Computed values

At the r2SCAN level, Au at the Σ9 (221)[1-10] symmetric tilt grain boundary in fcc Cu (substituting for Cu 1.6 Å from the boundary plane, one solute atom per 0.77 nm²) (remark: this method missed its lab check) shows an impurity segregation energy with respect to the substitutional position in bulk Cu (negative = attractive) of -0.23 eV.
At the r2SCAN level, interfacial Pd in the Cu(111)/Ti-TiN(111) coincidence interface (Ti-terminated TiN) (most stable interstitial site, solute density one per 0.66 nm², cells matched 4:3 at the surfaces, in-plane twist 30°, TiN strains -2.4% and -2.4%) (remark: not checked against measurements; an idealized interface, with no sites tried inside the TiN) shows an impurity segregation energy with respect to the substitutional position in bulk Cu (negative = attractive) of 1.21 eV.
According to PBEsol, interfacial In in the Cu(111)/N-TaN(0001) coincidence interface (N-terminated TaN, WC structure type) (areal solute density 1/0.66 nm⁻², commensurate 4:3 surface cells, θ = 30°, ε(TaN) = -0.6%, -0.6%) (remark: not checked against measurements; an idealized interface, with no sites tried inside the TaN) has a minimum segregation energy over all sites, relative to a substitutional site in bulk Cu (negative if bound) of -0.01 eV.